Computed values

Pt3Cu (space group Pm-3m), on the lattice of Au3Cu by DFT-r2SCAN -> intrinsic resistivity at 300 K 15.5 μΩ cm
TiIrAl (space group No. 107) by DFT-PBEsol -> intrinsic resistivity at 300 K 46.5 μΩ cm
NbMo (space group Pm-3m) by DFT-r2SCAN -> intrinsic resistivity at 300 K 4.5 μΩ cm
B1 InP by DFT-r2SCAN -> intrinsic resistivity at 300 K 51.2 μΩ cm
Cu3Au-type PtCu3, P = 6 GPa by DFT-PBEsol (remark: doubtful) -> intrinsic resistivity at 300 K 3.2 μΩ cm; vs experiment: PtCu3 (ordered L1_2, Pm-3m) at ambient pressure: resistivity 2.7 μΩ cm (298 K, phonon part only, residual resistivity subtracted)
SrPd5 (space group No. 191) by DFT-PBEsol -> intrinsic resistivity at 300 K 18.8 μΩ cm
B2 LaMg by DFT-PBEsol -> intrinsic resistivity at 300 K 41.1 μΩ cm
ordered NbAs0.5P0.5 (space group No. 187) by DFT-r2SCAN (remark: doubtful) -> intrinsic resistivity at 300 K 26.9 μΩ cm